Simulation summary

We ran r2SCAN meta-GGA on a Nb-on-Hf substitution (Nb_{Hf}) (site 2 of 2) in WHfO4 [Pmmm] (1 in every 6 substituted) (remark: doubtful: the cells may differ in a second way, such as a distortion that only some of them made, so their differences needn't come from the stated change) and found that its DOS within ~0.4 eV of E_F is 0.454 states/eV per atom. When Bi substituting for Te (next to 3 Mo) in TaMoSe2Te2 [P3m1] (under +1.2% of biaxial strain in the (0001) plane, 25% Bi) is calculated with rev-vdW-DF2 (remark: doubtful), the DOS within ~0.4 eV of E_F is 0.604 states/eV per atom. When a Nb-on-Mo substitution (Nb_{Mo}) (site 1 of 3) in TiMoN2 [P-6] (Nb doping level: 16.7%) is calculated with DFT (PBEsol), the DOS within ~0.4 eV of E_F is 0.182 states/eV per atom. When Ni2Pt4Si3 [Amm2] is calculated with DFT-LDA, the DOS within ~0.4 eV of E_F is 0.285 states/eV per atom.